First-principles data

| compound | space group | method | ω$_{p}$ [eV] | √⟨v_F²⟩ [×10⁵ m/s] | resistivity–mean free path product (ρλ) [×10⁻¹⁶ Ω m²] | min. plasma freq. [eV] | largest principal value of ω$_{p}$ [eV] | resistivity–mean free path product along the best axis [×10⁻¹⁶ Ω m²] |
|---|---|---|---|---|---|---|---|---|
| Mn4AlSnC2 | P-6m2 | r2SCAN | 3.22 | 3.04 | 18.5 | 1.26 | 3.85 | 13.2 |
| La$_{2}$FeGe$_{2}$ (lanthanum iron germanide) | C2/m | r2SCAN | 0.96 | 1.76 | 106 | 0.73 | 1.19 | 69.8 |
| Ni(NO3)3 | Ima2 | r2SCAN+U | 0.96 | 2.16 | 124 | 0.91 | 1.02 | 108 |
| Hf$_{2}$TiFe$_{3}$ intermetallic | P4/mmm | r2SCAN | 3.43 | 4.63 | 21.1 | 3.12 | 3.57 | 19.1 |
| Sc$_{4}$In$_{3}$Ga intermetallic | P4/mmm | r2SCAN | 3.58 | 4.32 | 18.1 | 3.18 | 3.76 | 16.2 |
| La$_{3}$Au$_{5}$Zn$_{6}$ intermetallic | Immm | r2SCAN | 3.84 | 5.04 | 18.4 | 3.18 | 4.68 | 13.1 |
| Ti$_{3}$WRh$_{2}$ intermetallic | P4/mmm | r2SCAN | 4.07 | 4.11 | 12.7 | 3.09 | 4.48 | 10.4 |
| Sc$_{8}$CTe$_{4}$Se$_{3}$ | R$\bar{3}$m | r2SCAN | 1.97 | 3.05 | 40.9 | 1.43 | 2.19 | 34.3 |